We ran a mean-field microkinetic model on rev-vdW-DF2 (worse than guessing on published processes) on thermal ALD of NiSi on Ni/Si-terminated NiSi(010) (axes b < a < c) from Ni(CO)4, then SiH3CH3 (doses: 10 Pa for 2 s then 100 Pa for 10 s, with 5 s purges) (remark: this model missed its lab check; growth from the precursor alone may be false; the model has no sink for the precursor's carbon, so any that stays limits growth; saturation is unsure, as dense layers rebuild the surface; unlimited, CVD-like growth from an endless supply of gas, off the film's composition, with solid C favoured; not yet steady) and found that its net growth per cycle (GPC) of Ni at 400 °C is 0.16 atoms/nm² and its net growth per cycle (GPC) of Si at 400 °C is 0.31 atoms/nm². When AB-type Ni-on-Ni(111) thermal ALD (A = Ni(acac)2, B = HCOOH) (doses: 10 Pa for 2 s then 100 Pa for 10 s, with 5 s purges, acac: acetylacetonate) is calculated with a mean-field microkinetic model on rev-vdW-DF2 (worse than guessing on published processes) (remark: this model missed its lab check; may miss an oxide, with no Hubbard U; the model has no sink for the precursor's carbon, so any that stays limits growth; self-limited growth, with solid C favoured), the net growth per cycle (GPC) of Ni at 300 °C is 1.4 atoms/nm².